First-principles data

Crystal & Space group & System & Functional & Result & expt. \\
\hline
tetragonal TiMoCu & P4/nmm & - & SevenNet-l3i5 (machine-learned potential) & elastic constant C44 45.37 GPa; Poisson's ratio (Hill average) 0.368; longitudinal speed of sound in a polycrystal 5.087 km/s; transverse speed of sound in a polycrystal 2.325 km/s; elastic Debye temperature 317.2 K & - \\
MgCoPtIn & P4/mmm & 1 + 1 superlattice & MACE-MPA-0 (machine-learned potential) & elastic constant C44 84.50 GPa; Poisson's ratio (Hill average) 0.356; longitudinal speed of sound in a polycrystal 4.017 km/s; transverse speed of sound in a polycrystal 1.899 km/s; elastic Debye temperature 253.8 K & - \\
trigonal SrPb$_2$ & P$\bar{3}$m1 & - & r2SCAN & elastic constant C44 22.12 GPa; Poisson's ratio (Hill average) 0.297; longitudinal speed of sound in a polycrystal 2.624 km/s; transverse speed of sound in a polycrystal 1.410 km/s; elastic Debye temperature 143.2 K & - \\
tetragonal TaNi$_3$Ga$_2$ & P4/mmm & - & PET-OMat-S (machine-learned potential) & elastic constant C44 101.2 GPa; highest zone-centre vibration of the computed cell 221.6 cm⁻¹; Poisson's ratio (Hill average) 0.367; longitudinal speed of sound in a polycrystal 4.716 km/s; transverse speed of sound in a polycrystal 2.163 km/s; elastic Debye temperature 309.0 K & - \\
SrZrAs2 & P63/mmc & - & SevenNet-0 (machine-learned potential) & elastic constant C44 33.03 GPa; highest zone-centre vibration of the computed cell 202.8 cm⁻¹; Poisson's ratio (Hill average) 0.313; longitudinal speed of sound in a polycrystal 4.133 km/s; transverse speed of sound in a polycrystal 2.158 km/s; elastic Debye temperature 244.8 K & - \\
wurtzite InP & - & - & MACE-MPA-0+D3(BJ) (machine-learned potential) & elastic constant C44 25.90 GPa; Poisson's ratio (Hill average) 0.320; Vickers hardness (empirical estimate) 4.221 GPa; longitudinal speed of sound in a polycrystal 4.752 km/s; transverse speed of sound in a polycrystal 2.445 km/s; elastic Debye temperature 275.6 K & InP (F-43m): microindentation hardness 4.1 GPa, longitudinal speed of sound 5.16 km/s, Debye temperature 321 K; InP (zincblende, F-43m): Poisson's ratio 0.369 (300 K, stress and strain within {111} plane; derived from measured elastic constants, ultrasonic wave velocity), transverse speed of sound 3.1 km/s (300 K) \\
trigonal PdPt$_2$NiSi$_2$ & P3m1 & - & MACE-MPA-0 (machine-learned potential) & elastic constant C44 64.91 GPa; highest zone-centre vibration of the computed cell 321.7 cm⁻¹; Poisson's ratio (Hill average) 0.355; longitudinal speed of sound in a polycrystal 4.454 km/s; transverse speed of sound in a polycrystal 2.112 km/s; elastic Debye temperature 290.4 K & - \\
rhombohedral Ru$_2$Pt$_3$ & R$\bar{3}$m & - & SevenNet-0 (machine-learned potential) & elastic constant C44 53.66 GPa; highest zone-centre vibration of the computed cell 217.9 cm⁻¹; Poisson's ratio (Hill average) 0.380; longitudinal speed of sound in a polycrystal 4.407 km/s; transverse speed of sound in a polycrystal 1.942 km/s; elastic Debye temperature 264.1 K & - \\
tetragonal UCuP$_2$ & P4/nmm & - & PET-OMat-S (machine-learned potential) & elastic constant C44 71.66 GPa; highest zone-centre vibration of the computed cell 349.1 cm⁻¹; Poisson's ratio (Hill average) 0.264; longitudinal speed of sound in a polycrystal 4.657 km/s; transverse speed of sound in a polycrystal 2.637 km/s; elastic Debye temperature 342.3 K & - \\
wurtzite CdTe & - & - & Stillinger-Weber (force field) & elastic constant C44 18.21 GPa; Poisson's ratio (Hill average) 0.298; longitudinal speed of sound in a polycrystal 3.436 km/s; transverse speed of sound in a polycrystal 1.844 km/s; elastic Debye temperature 189.3 K & CdTe (zincblende, F-43m): Poisson's ratio 0.41, longitudinal speed of sound 3.35 km/s, transverse speed of sound 1.7 km/s (300 K), Debye temperature 160 K (calorimetric, low-temperature limit) \\
tetragonal U$_2$AsPS$_2$ & P4/nmm & superlattice period 1 + 1 & PET-OMat-S (machine-learned potential) & elastic constant C44 62.27 GPa; Poisson's ratio (Hill average) 0.233; longitudinal speed of sound in a polycrystal 4.325 km/s; transverse speed of sound in a polycrystal 2.551 km/s; elastic Debye temperature 313.9 K & - \\
trigonal CaSn$_2$Se$_3$ & P$\bar{3}$m1 & - & PBEsol & elastic constant C44 46.18 GPa; Poisson's ratio (Hill average) 0.264; longitudinal speed of sound in a polycrystal 4.193 km/s; transverse speed of sound in a polycrystal 2.375 km/s; elastic Debye temperature 264.0 K & - \\
tetragonal HfBiSb & P4/nmm & superlattice period 1 + 1 & vdW-DF & elastic constant C44 15.32 GPa; highest zone-centre vibration of the computed cell 142.6 cm⁻¹; Poisson's ratio (Hill average) 0.335; longitudinal speed of sound in a polycrystal 3.217 km/s; transverse speed of sound in a polycrystal 1.604 km/s; elastic Debye temperature 176.6 K & - \\
Hf3Ti3Te4Se2 & R32 & 1 + 1 superlattice & PET-MAD-S 1.6 (machine-learned potential) & elastic constant C44 97.58 GPa; Poisson's ratio (Hill average) 0.240; longitudinal speed of sound in a polycrystal 4.631 km/s; transverse speed of sound in a polycrystal 2.707 km/s; elastic Debye temperature 324.0 K & - \\
TiCo2P2 & P-3m1 & - & SevenNet-l3i5 (machine-learned potential) & elastic constant C44 68.88 GPa; Poisson's ratio (Hill average) 0.385; longitudinal speed of sound in a polycrystal 6.597 km/s; transverse speed of sound in a polycrystal 2.854 km/s; elastic Debye temperature 406.3 K & - \\
tetragonal RuCoCuGa & P4mm & - & PET-OMat-S (machine-learned potential) & elastic constant C44 115.5 GPa; highest zone-centre vibration of the computed cell 239.5 cm⁻¹; Poisson's ratio (Hill average) 0.346 & - \\
tetragonal BeGa$_2$Te$_4$ & I$\bar{4}$ & - & PET-OMat-S+D3(BJ) (machine-learned potential) & elastic constant C44 34.11 GPa; highest zone-centre vibration of the computed cell 472.0 cm⁻¹; Poisson's ratio (Hill average) 0.225; longitudinal speed of sound in a polycrystal 3.635 km/s; transverse speed of sound in a polycrystal 2.165 km/s; elastic Debye temperature 235.4 K & - \\
Au3GaSe4 & I-42m & - & PET-OMat-S (machine-learned potential) & elastic constant C44 20.87 GPa; highest zone-centre vibration of the computed cell 208.6 cm⁻¹; Poisson's ratio (Hill average) 0.399; longitudinal speed of sound in a polycrystal 3.254 km/s; transverse speed of sound in a polycrystal 1.332 km/s; elastic Debye temperature 152.0 K & - \\
trigonal BaPb$_2$ & P$\bar{3}$m1 & - & PET-OMAD-S (machine-learned potential) & elastic constant C44 21.96 GPa; Poisson's ratio (Hill average) 0.298; longitudinal speed of sound in a polycrystal 2.387 km/s; transverse speed of sound in a polycrystal 1.280 km/s; elastic Debye temperature 128.3 K & - \\
tetragonal TiNbAl$_2$ & P4/mmm & superlattice period 2 + 2 & PBEsol & elastic constant C44 117.0 GPa & - \\
rhombohedral ordered Zn$_{0.5}$Cd$_{0.5}$CN$_2$ & R$\bar{3}$m & superlattice period 1 + 1 & rVV10 & elastic constant C44 9.89 GPa; Poisson's ratio (Hill average) 0.399; longitudinal speed of sound in a polycrystal 5.432 km/s; transverse speed of sound in a polycrystal 2.227 km/s; elastic Debye temperature 325.1 K & - \\
tetragonal CaRhGeN & P4/nmm & - & PET-OMat-S (machine-learned potential) & elastic constant C44 52.48 GPa; highest zone-centre vibration of the computed cell 784.8 cm⁻¹; Poisson's ratio (Hill average) 0.309; longitudinal speed of sound in a polycrystal 5.423 km/s; transverse speed of sound in a polycrystal 2.849 km/s; elastic Debye temperature 369.3 K & - \\
rhombohedral ScInSe$_2$ & R3m & - & PET-OMat-S (machine-learned potential) & elastic constant C44 18.37 GPa; highest zone-centre vibration of the computed cell 260.0 cm⁻¹; Poisson's ratio (Hill average) 0.279; longitudinal speed of sound in a polycrystal 3.681 km/s; transverse speed of sound in a polycrystal 2.039 km/s; elastic Debye temperature 228.6 K & - \\
wurtzite CdS & - & - & HSE06 & elastic constant C44 16.36 GPa; Poisson's ratio (Hill average) 0.359; longitudinal speed of sound in a polycrystal 4.249 km/s; transverse speed of sound in a polycrystal 1.994 km/s; elastic Debye temperature 226.9 K & C44 14.9 GPa (hexagonal, single crystal, constant electric field), Poisson's ratio 0.38 (hexagonal, 293 K, polycrystal average from single-crystal data), longitudinal speed of sound 4.24 km/s (wurtzite), transverse speed of sound 1.8 km/s (300 K), Debye temperature 219 K \\